[scalar-relativistic r2SCAN] two-atom system of uncharged N and Hg in free space, lowest electronic state found, head-on collision, by centre-of-mass energy (remark: not checked against measurements): distance of closest approach r_0 at E = 1000 eV = 0.4795 Å, distance of closest approach r_0 at E = 3000 eV = 0.3208 Å
[scalar-relativistic ωB97M-V] two-atom system of uncharged Co and Ge in free space, lowest electronic state found, head-on collision, by centre-of-mass energy (remark: not checked against measurements): distance of closest approach r_0 at E = 1000 eV = 0.547 Å, distance of closest approach r_0 at E = 3000 eV = 0.3864 Å
[scalar-relativistic CCSD(T)] an isolated pair of neutral S and V atoms, lowest electronic state found, head-on collision, by centre-of-mass energy (remark: not checked against measurements): distance of closest approach r_0 at E = 1 eV = 1.572 Å, distance of closest approach r_0 at E = 3 eV = 1.512 Å, distance of closest approach r_0 at E = 10 eV = 1.373 Å, distance of closest approach r_0 at E = 100 eV = 0.916 Å, distance of closest approach r_0 at E = 300 eV = 0.697 Å, distance of closest approach r_0 at E = 1000 eV = 0.4603 Å
[scalar-relativistic LDA] an isolated pair of neutral O and Pt atoms, lowest electronic state found, head-on collision, by centre-of-mass energy (remark: not checked against measurements): distance of closest approach r_0 at E = 300 eV = 0.686 Å, distance of closest approach r_0 at E = 1000 eV = 0.4889 Å, distance of closest approach r_0 at E = 3000 eV = 0.3313 Å
[scalar-relativistic MP2] two-atom system of uncharged Zn and Re in free space, lowest electronic state found, head-on collision, by centre-of-mass energy (remark: not checked against measurements; lacks spin-orbit coupling, which matters here; less sure, as one determinant describes the pair poorly): distance of closest approach r_0 at E = 30 eV = 1.390 Å
[scalar-relativistic ωB97M-V] two-atom system of uncharged Se and I in free space, lowest electronic state found, head-on collision, by centre-of-mass energy (remark: not checked against measurements): distance of closest approach r_0 at E = 1 eV = 1.976 Å, distance of closest approach r_0 at E = 3 eV = 1.888 Å, distance of closest approach r_0 at E = 10 eV = 1.714 Å, distance of closest approach r_0 at E = 30 eV = 1.488 Å, distance of closest approach r_0 at E = 100 eV = 1.191 Å, distance of closest approach r_0 at E = 300 eV = 0.925 Å
[scalar-relativistic CCSD(T)] two-atom system of uncharged O and Ti in free space, lowest electronic state found, head-on collision, by centre-of-mass energy (remark: not checked against measurements): distance of closest approach r_0 at E = 1 eV = 1.210 Å, distance of closest approach r_0 at E = 3 eV = 1.173 Å, distance of closest approach r_0 at E = 10 eV = 1.078 Å, distance of closest approach r_0 at E = 30 eV = 0.927 Å, distance of closest approach r_0 at E = 100 eV = 0.732 Å, distance of closest approach r_0 at E = 300 eV = 0.557 Å
[scalar-relativistic Hartree-Fock] two-atom system of uncharged He and Cr in free space, lowest electronic state found, head-on collision, by centre-of-mass energy (remark: not checked against measurements): distance of closest approach r_0 at E = 1000 eV = 0.2161 Å, distance of closest approach r_0 at E = 3000 eV = 0.1133 Å
[scalar-relativistic LDA] two-atom system of uncharged Cl and Os in free space, lowest electronic state found, head-on collision, by centre-of-mass energy (remark: not checked against measurements; lacks spin-orbit coupling, which matters here): distance of closest approach r_0 at E = 1 eV = 1.634 Å, distance of closest approach r_0 at E = 3 eV = 1.582 Å, distance of closest approach r_0 at E = 10 eV = 1.462 Å, distance of closest approach r_0 at E = 30 eV = 1.283 Å, distance of closest approach r_0 at E = 100 eV = 1.048 Å
[scalar-relativistic LDA] two-atom system of uncharged Zr and Sb in free space, lowest electronic state found, head-on collision, by centre-of-mass energy (remark: not checked against measurements): distance of closest approach r_0 at E = 1 eV = 1.958 Å, distance of closest approach r_0 at E = 3 eV = 1.894 Å, distance of closest approach r_0 at E = 10 eV = 1.741 Å, distance of closest approach r_0 at E = 30 eV = 1.510 Å, distance of closest approach r_0 at E = 100 eV = 1.217 Å, distance of closest approach r_0 at E = 300 eV = 0.947 Å
[scalar-relativistic r2SCAN] two-atom system of uncharged Ni and Mo in free space, lowest electronic state found, head-on collision, by centre-of-mass energy (remark: not checked against measurements): distance of closest approach r_0 at E = 1 eV = 1.724 Å, distance of closest approach r_0 at E = 3 eV = 1.622 Å, distance of closest approach r_0 at E = 10 eV = 1.447 Å, distance of closest approach r_0 at E = 30 eV = 1.249 Å, distance of closest approach r_0 at E = 100 eV = 1.014 Å, distance of closest approach r_0 at E = 300 eV = 0.803 Å
[scalar-relativistic r2SCAN] two-atom system of uncharged Be and Re in free space, lowest electronic state found, head-on collision, by centre-of-mass energy (remark: not checked against measurements; lacks spin-orbit coupling, which matters here): distance of closest approach r_0 at E = 1 eV = 1.613 Å, distance of closest approach r_0 at E = 3 eV = 1.489 Å, distance of closest approach r_0 at E = 10 eV = 1.272 Å, distance of closest approach r_0 at E = 30 eV = 1.040 Å, distance of closest approach r_0 at E = 100 eV = 0.791 Å
[scalar-relativistic CCSD(T)] two-atom system of uncharged Ga and Sb in free space, lowest electronic state found, head-on collision, by centre-of-mass energy (remark: not checked against measurements): distance of closest approach r_0 at E = 1 eV = 1.955 Å, distance of closest approach r_0 at E = 3 eV = 1.830 Å, distance of closest approach r_0 at E = 10 eV = 1.619 Å, distance of closest approach r_0 at E = 30 eV = 1.381 Å, distance of closest approach r_0 at E = 100 eV = 1.113 Å, distance of closest approach r_0 at E = 300 eV = 0.887 Å
[scalar-relativistic ωB97M-V] two-atom system of uncharged W and Pt in free space, lowest electronic state found, head-on collision, by centre-of-mass energy (remark: not checked against measurements): distance of closest approach r_0 at E = 300 eV = 0.998 Å, distance of closest approach r_0 at E = 1000 eV = 0.769 Å, distance of closest approach r_0 at E = 3000 eV = 0.584 Å
[scalar-relativistic CCSD(T)] two-atom system of uncharged Cu and Lu in free space, lowest electronic state found, head-on collision, by centre-of-mass energy (remark: not checked against measurements): distance of closest approach r_0 at E = 1 eV = 1.862 Å, distance of closest approach r_0 at E = 3 eV = 1.750 Å, distance of closest approach r_0 at E = 10 eV = 1.543 Å
[scalar-relativistic ωB97M-V] an isolated pair of neutral Fe and Re atoms, lowest electronic state found, head-on collision, by centre-of-mass energy (remark: not checked against measurements; lacks spin-orbit coupling, which matters here): distance of closest approach r_0 at E = 1 eV = 1.952 Å, distance of closest approach r_0 at E = 3 eV = 1.744 Å, distance of closest approach r_0 at E = 10 eV = 1.461 Å, distance of closest approach r_0 at E = 30 eV = 1.268 Å, distance of closest approach r_0 at E = 100 eV = 1.049 Å